| formula | symmetry | case | theory | remark | result | measured |
|---|---|---|---|---|---|---|
| Al2NP | P-4m2 | lattice fixed to that of Ga2NP | PBE+D3(BJ) | doubtful | density of states within about 0.2 eV of the Fermi level 0.084 states/eV per atom | - |
| InAl2PAs2 | Imm2 | +1.2% (010) biaxial strain | GGA-PBE | - | lattice constant a 4.157 Å; lattice constant b 12.18 Å; lattice constant c 5.875 Å; density 3.903 g/cm³; mean distance to the nearest neighbour 2.454 Å; shortest distance from P to its first shell of neighbours 2.385 Å | - |
| HfO2 | P4_2/nmc | -3.6% (100) biaxial strain, out-of-plane dimension fixed | GGA-PBEsol | doubtful | hole mass (harmonic mean over directions) 0.974 m_e | - |
| NiCuAl4 | Cmmm | - | GGA-PBEsol | - | volume 15 Å³/atom | - |
| V2TaTiC4 | C2/m | - | r²SCAN | - | computed band gap 0.0 eV | - |
| HfTiMoN3 | P3m1 | - | GGA-PBEsol | - | volume 10 Å³/atom | - |
| Fe3Ni2 | C2/m | - | MEAM (force field) | - | volume 12 Å³/atom | - |
| Sb4Se3SI4 | Pm | +2% [100] uniaxial strain, lateral dimensions fixed | LDA | - | computed band gap 1.2 eV | - |
| rutile (TiO2) | - | - | GW (G0W0 from PBE) | - | computed band gap 3.1 eV | band gap = 3.0 eV (rutile, direct) |
| 1T-PtSe2 | P-3m1 | +1.6% (0001) biaxial strain | r²SCAN | - | density of states within about 0.2 eV of the Fermi level 0.203 states/eV per atom | - |
| Sc2Sn2O7 | Fd-3m | - | MACE-MPA-0 (machine-learned potential) | - | shear modulus (Hill average) 98.87 GPa; Young's modulus (Hill average) 255.4 GPa; elastic constant C11 387.6 GPa; elastic constant C12 112.4 GPa; elastic constant C44 79.05 GPa | - |
| TiTaAl6 | Cmmm | -3% biaxial strain in the (010) plane | EAM (force field) | - | volume 17 Å³/atom | - |